Simulation summary

Within rev-vdW-DF2//r2SCAN+rVV10, tetrakis(dimethylamido)hafnium adsorbed on a full inhibitor layer of (dimethylamino)dimethyl(octyl)silane (bound by SiMe2(nOct)(NMe2) → SiC12H28N* + ½ H2; 1.9 per nm²), less one molecule per cell, on bare Ru(0001) surface (in-plane cell area 1.57 nm²) (remark: not checked against measurements; a better pose may have been missed; the reference layer relaxed to a lower form) is found to have an adsorption energy for molecular (undissociated) adsorption, negative if favorable of -1.04 eV.